Computed values

DFT-HSE06 gives a boron-on-nitrogen antisite next to a nitrogen-on-boron antisite in h-boron nitride in P6₃/mmc (charge 0, at the measured lattice, C1 point symmetry with approximate Cs) a d_min(B–N) at the defect (96-atom host supercell, 1 k-point) of 1.334 angstrom.